With r²SCAN+rVV10, we obtain for a surface Mo atom (bonded to 10 Mo, and to F and S of the adsorbate; level with the adsorbate-free surface's top heavy atom; one of 3 alike) beside reacted SF6 (split into S (on Mo) and 6 × F (on Mo)) on clean Mo(110) (coverage 0.89 per nm²) (remark: other products may be lower) a shortest bond length Mo-Mo of 2.64 Å, a longest bond length Mo-Mo of 3.17 Å, a bond length Mo-F (to the adsorbate) of 2.16 Å and a bond length Mo-S (to the adsorbate) of 2.81 Å.